[r2SCAN+rVV10] Mg₄TeSe₂S (001) surface (P-4m2, tetragonal), top layer half a plane of Te, then Mg: computed surface bandgap Eg = 1.46 eV
[r2SCAN meta-GGA] Sr₂NbO₃N (110) surface (Cmcm, orthorhombic), top layer half a plane of O, then O: computed surface bandgap Eg = 0.97 eV
[r2SCAN meta-GGA] Ge(SeO₃)₂ (011) surface (P2₁/c, monoclinic), top layer O, then Se and O: computed surface bandgap Eg = 3.52 eV
[r2SCAN meta-GGA] Na₃La₉O₃(BO₃)₈ (10-12) surface (P-62m, hexagonal), top layer O (out of O₂B), then half a plane of O, LaO, OB (out of O₂B) and NaLaO₄B₂: computed surface bandgap Eg = 3.76 eV